First-principles data

Task: estimate the r2SCAN meta-GGA result for Ba3PdAg3 (space group C2/m, #12).
Answer: mean Bader charge (Ba) 1.18 e, mean Bader charge (Pd) -0.97 e and mean Bader charge (Ag) -0.86 e

Q: What does r2SCAN+U give for KVMoF6 (space group P312, #149)?
A: The mean Bader charge (K) is 0.92 e, the mean Bader charge (V) is 1.62 e, the mean Bader charge (Mo) is 2.15 e and the mean Bader charge (F) is -0.78 e.

Q: What does r2SCAN meta-GGA give for Ce3Pa2PuN6 (space group C2/m, #12)?
A: The mean Bader charge (Ce) is 1.51 e, the mean Bader charge (Pa) is 2.23 e, the mean Bader charge (Pu) is 1.62 e and the mean Bader charge (N) is -1.77 e.

Q: What does r2SCAN+rVV10 give for Li2CeAcSe4 (space group P2/m, #10)?
A: The mean Bader charge (Li) is 0.91 e, the mean Bader charge (Ce) is 1.80 e, the mean Bader charge (Ac) is 1.97 e and the mean Bader charge (Se) is -1.40 e.

Task: estimate the r2SCAN meta-GGA result for Mg2Pt3Sb (space group R-3m).
Answer: mean Bader charge (Mg) 1.63 e, mean Bader charge (Pt) -1.21 e and mean Bader charge (Sb) 0.38 e

Q: What does r2SCAN meta-GGA give for La2C2Se (space group C2/c, #15)?
A: The mean Bader charge (La) is 1.74 e, the mean Bader charge (C) is -1.04 e and the mean Bader charge (Se) is -1.40 e.

Task: estimate the r2SCAN meta-GGA result for Fe2Rh6Pd (space group C2/m, #12).
Answer: mean Bader charge (Fe) 0.75 e, mean Bader charge (Rh) -0.20 e and mean Bader charge (Pd) -0.27 e

Task: estimate the r2SCAN+rVV10 result for C11H14N2OS (space group P-1, #2).
Answer: mean Bader charge (C) 0.22 e, mean Bader charge (H) 0.11 e, mean Bader charge (O) -1.22 e, mean Bader charge (N) -1.33 e and mean Bader charge (S) -0.05 e

Q: What does r2SCAN meta-GGA give for LaPd2Al2 (space group I4/mmm)?
A: The mean Bader charge (La) is 1.59 e, the mean Bader charge (Pd) is -2.29 e and the mean Bader charge (Al) is 1.49 e.

Task: estimate the r2SCAN meta-GGA result for Hf6MnZn5 (space group Immm, #71).
Answer: mean Bader charge (Hf) 1.14 e, mean Bader charge (Mn) -1.44 e and mean Bader charge (Zn) -1.07 e

Task: estimate the r2SCAN meta-GGA result for BaWO3(SeO3) (space group P21/c, #14).
Answer: mean Bader charge (Ba) 1.71 e, mean Bader charge (W) 3.02 e, mean Bader charge (Se) 2.11 e and mean Bader charge (O) -1.14 e

Task: estimate the r2SCAN meta-GGA result for Ti5Ge3N (space group P63/mcm, #193).
Answer: mean Bader charge (Ti) 1.32 e, mean Bader charge (Ge) -1.62 e and mean Bader charge (N) -1.75 e

Q: What does r2SCAN meta-GGA give for Ca8RhZn2 (space group C2/m, #12)?
A: The mean Bader charge (Ca) is 1.13 e, the mean Bader charge (Rh) is -3.58 e and the mean Bader charge (Zn) is -2.75 e.

Q: What does r2SCAN meta-GGA give for Rb3PbZn2F9 (space group P-3m1, #164)?
A: The mean Bader charge (Rb) is 0.90 e, the mean Bader charge (Pb) is 1.58 e, the mean Bader charge (Zn) is 1.51 e and the mean Bader charge (F) is -0.81 e.

Task: estimate the r2SCAN+rVV10 result for δ-Sb2Te.
Answer: mean Bader charge (Sb) 0.20 e and mean Bader charge (Te) -0.40 e

Task: estimate the r2SCAN+rVV10 result for Y8PtSb3Te4 (space group R-3m, #166).
Answer: mean Bader charge (Y) 1.73 e, mean Bader charge (Pt) -2.57 e, mean Bader charge (Sb) -1.83 e and mean Bader charge (Te) -1.44 e